PbSe (100)/AlInP2 (100) [zincblende (110)] interface by r2SCAN+rVV10 with HSE06 band edges => valence-band edge of PbSe above that of AlInP2 0.679 eV, conduction-band edge of PbSe above that of AlInP2 -1.20 eV
BaSnF6 (10-10)/monoclinic BiVO4 (010) interface by r2SCAN+rVV10 with HSE06 band edges => valence-band edge of BaSnF6 above that of BiVO4 -3.38 eV, conduction-band edge of BaSnF6 above that of BiVO4 1.23 eV
Re (0001)/GaSe (0001) [P63/mmc] interface, coincidence cell 2 by r2SCAN+rVV10 (remark: this method failed a lab check: work of separation) => ideal work of separation 1.00 J/m²
La4Cu5Sb8 in P4mm, No. 99 by r2SCAN+rVV10 (remark: the crystal is unstable) => energy released on reaction with solid magnesium 1.16 eV per Mg atom